First-principles data

At the r2SCAN level, Cu2S (copper(I) sulfide) in #62 shows a m_e*[010] of 0.17 m₀, a c-axis electron effective mass of 0.21 m₀ and an effective electron mass in the a direction of 0.21 m₀.
At the r2SCAN level, La3Au2Zn intermetallic in #123 shows an electric field gradient V_zz at Zn of 1.84 ×10²¹ V/m², a quadrupole asymmetry parameter for zinc of 0.00, a Zn quadrupolar coupling constant C_Q (absolute value) of 5.41 MHz and a highest-frequency Zn NQR line of 1.62 MHz.
According to HSE06, 2H-silver ferrite has a magnitude of the largest Fe magnetic moment within atomic spheres of 4.05 μB and a magnitude of the largest O magnetic moment within atomic spheres of 0.28 μB.
At the r2SCAN level, the barium nickel arsenide BaNiAs2 in #63 shows a DOS at E_F of 0.36 per eV per atom.